{"formula": "O vacancy near the amorphous SiO2/amorphous InGaZnO4 interface (model 2)", "case": "5.4 Å into the amorphous SiO2 from interface 1, total charge 0, reaction: Si-Si + H2S → Si-SH + H-Si", "xc": "RPBE", "remark": "one path at one site in one model; an end point may not be fully relaxed; not checked against measurements", "energy of the reaction-path end point relative to the neutral site and H2S at infinite separation [eV]": 1.09}